Simulation summary

With LAK on r2SCAN geometries, we obtain for a Ga atom (bonded to 4 O; 3.78 Å from the defect) at an O vacancy holding one H (charge -1; as H on metal; the missing O was bonded to 1 In and 2 Ga; nearest metals Ga at 1.6 Å, In at 1.7 Å, Ga at 2.2 Å, Ga at 3.3 Å and In at 3.4 Å) in amorphous indium gallium oxide with an atomic In:Ga ratio of 1:5 (remark: such values missed their lab check; a learned potential made the glass; metals trap two of the electrons, and in HSE06 such forms are almost never as stable as charge +1; includes a lasting rearrangement of the glass) a quadrupole interaction constant C_Q of the ⁷¹Ga nucleus of -20.0 MHz. With r2SCAN molecular dynamics, we obtain for the recoil ejection of S from the surface of initially bare Cu(110), then modified (added S: 5.6 per nm²) (kick along the outward normal to the S atom, which has 5 S-Cu bonds to the surface and is outermost, 0.72 nm² cell at 0 K) (remark: not checked against measurements) an estimated kinetic energy remaining in the outward motion of S once free of the surface, given a recoil of 5.351 eV of 0.15 eV and an estimated kinetic energy remaining in the outward motion of S once free of the surface, given a recoil of 7.299 eV of 2.18 eV. Calculations on the gas-phase dissociative electron attachment e⁻ + Y(NH2)(OiPr)2 → Y(NH2)(OiPr) + OiPr⁻ with B2GP-PLYP-D3(BJ)//ωB97X-D3(BJ) (remark: not checked against measurements) yield a reaction threshold energy from thermochemistry at 0 K of 3.16 eV. With rev-vdW-DF2, we obtain for CHC-covered Rh(100) (lateral cell area: 1.16 nm²) a Φ at 0.9 adsorbates per nm² of 5.18 eV, an average Bader charge per adsorbate at a coverage of 0.9 nm⁻² of -0.45 e, a Φ at 3.4 adsorbates per nm² of 4.64 eV, an average Bader charge per adsorbate at a coverage of 3.4 nm⁻² of -0.46 e, a Φ at 5.2 adsorbates per nm² of 4.23 eV and an average Bader charge per adsorbate at a coverage of 5.2 nm⁻² of -0.47 e. With LAK on r2SCAN geometries, we obtain for a Ga atom (bonded to 4 O and 1 H; to 5 O without the defect; 2.06 Å from the defect) at an O vacancy holding one H (charge +1; as H on metal; the missing O was bonded to 1 Ga and 3 Zn; nearest metals Zn at 1.7 Å, Zn at 2.0 Å, Ga at 2.1 Å, Zn at 2.9 Å and Ga at 3.4 Å) in amorphous gallium zinc oxide with an atomic Ga:Zn ratio of 1:1 (remark: such values missed their lab check; a learned potential made the glass) a quadrupole interaction constant C_Q of the ⁷¹Ga nucleus of 28.6 MHz. With LAK on r2SCAN geometries, we obtain for an In atom (bonded to 6 O; 3.07 Å from the defect) at an O vacancy holding two H (charge +2; as one H on metal and a hydroxyl; the missing O was bonded to 1 In and 2 Zn; nearest metals Zn at 1.9 Å, Zn at 2.0 Å, In at 2.1 Å, In at 3.3 Å and Ga at 3.4 Å) in amorphous In-Ga-Zn oxide (In:Ga:Zn = 3:1:2) (remark: such values missed their lab check, which had only other elements; a learned potential made the glass) a nuclear quadrupole interaction constant C_Q(¹¹⁵In) of -280 MHz. Calculations on o-HfO₂ (Pca2_1) anion-codoped with N (1.56% of the anion sites) and H (1.56% of the anion sites) (unstrained Hf₃₂O₆₂NH supercell) with LDA (remark: not checked against measurements) yield an a of 5.179 Å, a unit-cell dimension along the b axis of 4.977 Å and a c of 5.004 Å. With binary-encounter-Bethe (BEB) theory on G0W0 levels//ωB97X-D3(BJ), we obtain for gaseous Pt(O2CH)2 (name: bis(formato)platinum) (remark: not checked against measurements) an electron-impact ionisation rate coefficient for Maxwellian electrons at kT = 2 eV of 4e-16 m³/s, an electron-impact ionisation rate coefficient for Maxwellian electrons at kT = 3 eV of 3.2e-15 m³/s, an electron-impact ionisation rate coefficient for Maxwellian electrons at kT = 5 eV of 2e-14 m³/s and an electron-impact ionisation rate coefficient for Maxwellian electrons at kT = 10 eV of 1.1e-13 m³/s. With HSE06//r2SCAN+rVV10, we obtain for the removal of one surface atom as SiH4(g) on initially bare 4H-SiC(11-20), after adsorbing 29.8 H per nm² (1.07 nm² cell) (remark: not checked against measurements; a rebuilt layer, which a real surface needn't reach; an upper bound) a lowest removal energy found among the sites, with any ligands supplied by the surface of 2.23 eV. Calculations on the reaction CH3* + H* → CH4(g) (recombinative desorption) at two bonded surface atoms (Ga-CH3 and N-H) on otherwise clean GaN(10-10), with one Mg atom in the nearest like top site that isn't bonded to the site (1.32 nm² cell) with rev-vdW-DF2//r2SCAN+rVV10 (remark: r2SCAN+rVV10 missed its lab check on barriers) yield an E_act of 2.23 eV and a reverse activation barrier measured from the adsorbed final state of 1.07 eV. With RPBE//rev-vdW-DF2, we obtain for the reaction SiFI* → SiI* + F* on Si/Ti-terminated C54-TiSi2(131) (axes a < b < c) (remark: not checked against measurements) a surface reaction energy ΔE, each adsorbate in its own cell of -0.67 eV. Calculations on a shorted capacitor of wurtzite Zn0.67Mg0.33O (0001) between Ta-ended TaC(111) electrodes (8 cation planes thick, ordered alloy with zigzag chains of the rarer cation, rock-salt TaC strained to fit the film, single domain) with r2SCAN+rVV10 (remark: not checked against measurements) yield a lower principal misfit strain in the electrode fitted to the film (+ tensile, − compressive) of 2.8 % and a maximum principal strain of the electrode matched to the film (tensile positive) of 2.8 %. Calculations on the band of the bend of OH bonded to Si (the highest in wavenumber of 3 such; one mode per cell) at the reacting site before the step O-H* + Si(nPr)(OMe)3 → O-Si(OMe)3* + C3H8 on amorphous SiO2 with 4.1 OH per nm² (1.5 nm² cell) with rev-vdW-DF2 (remark: not checked against measurements; one small patch, and a learned potential made the glass) yield an IIR per cell (E ⊥ surface) of 22 km/mol. With r2SCAN+rVV10, we obtain for initially bare InP(110), after adsorbing 12.2 O per nm² (1.47 nm² cell) (remark: a rebuilt layer, which a real surface needn't reach) a mean Bader charge before the modification, lifted surface In bonded to 1 O of the added atoms of 0.87 e and a Bader charge after modification (mean), lifted surface In bonded to 1 added O of 0.81 e. With rev-vdW-DF2, we obtain for an ordered monolayer of the phosphonic acid C11H26NO3P (R-PO(OH)2 → RPO3H* + H*, R = 11-aminoundecyl, H* on a surface anion) on bare (10-10) surface of AlN (4.32 molecules/nm², 2 per cell) (remark: this kind of calculation missed its lab check; such changes were mostly too negative; protons moved, so the layer isn't quite the equation's product; the molecules pull a cation off the surface, and may etch it) a work function change upon coating (vacuum level shift, no band bending) of -1.66 eV. Calculations on a Zn atom (neighbours O at 1.90, 1.90, 1.98 and 2.28 Å; nearest metal Ga at 2.92 Å; 2.72 Å from the defect) at interstitial H (charge +1; as a hydroxyl; nearest metals Ga at 2.4 Å, Zn at 2.5 Å, Zn at 2.5 Å, Zn at 2.7 Å and Zn at 2.7 Å) in amorphous Ga-Zn oxide (Ga:Zn = 1:2) with r²SCAN (remark: such values missed their lab check; a learned potential made the glass; includes a lasting rearrangement of the glass) yield a ⁶⁷Zn quadrupole coupling constant (C_Q) of 39.1 MHz and an electric field gradient asymmetry parameter of 0.50. With r2SCAN+rVV10, we obtain for the etch step (*Si)2(*SiI)SiI + H2O(g) → (*Si)2SiI(OH) + *SiHI (H2O breaking the Si-Si dimer bond) on (2×1) Si(100) with one iodine atom chemisorbed on each atom of the surface dimers (1.18 nm² slab model) (remark: includes the strain of a crowded layer) an interatomic distance between the newly bonded Si and O atoms in the product of 1.65 Å and an interatomic distance between the newly bonded Si and H atoms in the product of 1.51 Å. With r2SCAN+rVV10, we obtain for the reaction Sn(CF3COO)* + 3 F* → Sn vacancy + SnF3(CF3COO)(g) at a top Sn atom (originally bonded to 5 O and 1 F) on fluorinated rutile SnO2(110), with 9.3 F per nm² (1.29 nm² cell) (remark: not checked against measurements; sensitive to the slab's thickness) an energy required for desorption of the etch product of 5.78 eV. With RPBE, we obtain for one adsorbed S atom on an Nb(110) substrate (remark: not checked against measurements) an atomic adsorption energy with respect to the isolated atom (negative means binding) of -6.040 eV. With LDA, we obtain for Hf₀.₅Zr₀.₅O₂ (polar orthorhombic, No. 29) doped with La on 12.5% of cation sites and F on 6.25% of anion sites (fully relaxed, one Hf₁₄Zr₁₄La₄O₆₀F₄ special quasirandom structure (SQS), single-domain, x_1 along the long axis and x_3 along P, with P referenced to fluorite) (remark: not checked against measurements) an elastic tensor component C11 of 344 GPa, an elastic tensor component C22 of 362 GPa, an elastic tensor component C33 of 372 GPa, an elastic tensor component C23 of 145 GPa, an elastic tensor component C13 of 131 GPa and an elastic tensor component C12 of 146 GPa. Calculations on an interface-adjacent O vacancy for o-Hf₀.₅Zr₀.₅O₂(100) on a-SiO₂ (0.7 Å from interface 1, on the orthorhombic Hf₀.₅Zr₀.₅O₂ side) with r²SCAN (remark: one site in one model; the defect moves or rebonds away from this site; the same calculation in HSE06 missed its lab check) yield a trap energy above the o-Hf₀.₅Zr₀.₅O₂ valence band maximum, +2/0 transition of 4.12 eV. Calculations on an F atom (bonded to Ta of the surface) of reacted CF (split into C (on N and Ta) and F (on Ta)) on bare cubic TaN(100), distorted (coverage 0.65 per nm²) with RPBE ΔSCF on r2SCAN+rVV10 geometries (remark: its lab check passed, but had no case like this; the thin slab distorts; the surface is metastable, as it has a lower form; the slab is probably too thin, so it may be 0.4 eV off; other products may be lower) yield a binding energy of the F 1s photoemission line (zero at the Fermi level, calibrated using one measured line) of 684.26 eV. Calculations on an N dangling bond (backed by two Si) with O in place of the N near the interface of SiO2 on Si3N4 (d_int = 0.4 Å (in a-Si₃N₄, from interface #1)) with HISS (remark: one site in one model; not checked against measurements) yield a passivation reaction energy, atom exchange with O₂ and N₂ molecules, negative for an exothermic reaction, with the Fermi level at mid-gap of amorphous Si₃N₄ of -4.06 eV. With r²SCAN, we obtain for Na on Zr's site in amorphous Ru50Zr50 (mean over sites) (remark: not checked against measurements; a learned potential made the glass; only 1 site gave a value) a formation energy of the substitutional atom, bulk Na and Zr references of 2.77 eV. With rev-vdW-DF2, we obtain for the reaction 1/14 Mo5Si3(s) + SiH2I2(g) → 5/14 MoSi2(s) + 1/2 SiI4(g) + H2(g) (remark: not checked against measurements) a reaction energy (electronic) of -0.38 eV, a ΔrG at 200 °C, pi = 1 bar for every gas of -0.55 eV, a ΔrG at 300 °C, pi = 1 bar for every gas of -0.57 eV and a ΔrG at 400 °C, pi = 1 bar for every gas of -0.60 eV. Calculations on the etch reaction NiCl2(s) + Hacnac(g) → NiCl(acnac)(g) + HCl(g) (acnac = 4-iminopent-2-en-2-olate) of bulk NiCl2 (R-3m) with r2SCAN+rVV10 (remark: another spin state is close in energy) yield an overall ΔE per removed atom of 2.20 eV. With r2SCAN molecular dynamics, we obtain for the recoil ejection of HfF from the surface of reconstructed clean m-HfO₂(001) surface, subsequently with O exchanged for 2 F (8.5 per nm²) (6.349 eV recoil of HfF as a whole along the outward surface normal, 1 Hf-O and 5 Hf-F bonds to the surface, Hf 1.57 Å below the highest atom, 1.06 nm² cell, 0 K, single trajectory, departing fragment = kicked atoms plus any ligands still attached, minus any atoms that broke away) (remark: may be off, as the trajectory didn't conserve energy well) a maximum restoring force on the departing fragment of 3.68 eV/Å and a fragment rise at F_max of 0.68 Å. Calculations on the reaction HI* → H* + I* on Ir(111) precovered with 1.9 (MeCp) per nm² (lateral cell area: 1.61 nm²) with optB88-vdW//rev-vdW-DF2 (remark: not checked against measurements) yield a surface reaction energy ΔE, each adsorbate in its own cell of -1.68 eV. With PBEsol ΔSCF on HSE06 geometries, we obtain for an O atom (bonded to 1 Si at 1.56 Å and 1 Hf at 2.00 Å with an angle of 126°; 4.0 Å from the defect's centre; 0.1 Å into the amorphous HfO2 from the SiO2/HfO2 interface nearest the channel's upper face) at an O vacancy (charge 0; 3.5 Å into the amorphous HfO2 from the SiO2/HfO2 interface nearest the channel's upper face) in a stack of HfO₂ on Si(001) with an interfacial SiO₂ layer (remark: atoms' shifts narrowly missed their lab check; one small model of the interface; includes this model's interface dipole) an O 1s core-level shift relative to the mean binding energy inside the defect-free amorphous SiO₂ on the channel's upper face of -1.56 eV, an O 1s initial-state shift relative to the mean line in the amorphous SiO₂ atop the channel, without the defect of -1.09 eV and a final-state (core-hole screening) term of the O 1s binding-energy shift relative to the average line in the amorphous SiO₂ on the channel's top face without the defect of -0.47 eV. With r2SCAN+rVV10//rev-vdW-DF2, we obtain for CCHCHC adsorbed on Si-terminated hexagonal MoSi2(10-11) (remark: the same calculation in rev-vdW-DF2 missed its lab check) a formation energy ΔEf with respect to gaseous CH₄ and H₂ of 5.45 eV. Calculations on SiCl3OC(CH3)(CHC(CH3)(O)) adsorbed on Sc/Si-terminated ScSi(010) (axes c < a < b) with rev-vdW-DF2 (remark: a lower, chelated state may have been missed) yield a longest Si-Cl bond length in the adsorbate of 2.10 Å. Calculations on thermal Ni ALD on Ni(111) with CpNi(allyl) dosed before H₂O₂ (doses: 10 Pa for 2 s then 100 Pa for 10 s, with 5 s purges) with a mean-field microkinetic model on rev-vdW-DF2 (worse than guessing on published processes) (remark: this model missed its lab check; may miss an oxide, with no Hubbard U; the model has no sink for the precursor's carbon, so any that stays limits growth; rests on which adsorbates are assumed to crowd each other; the precursor may go on decomposing, so the real window may end far lower; the film may be impure) yield an ALD window lower temperature limit, 50–400 °C scan of 250 °C.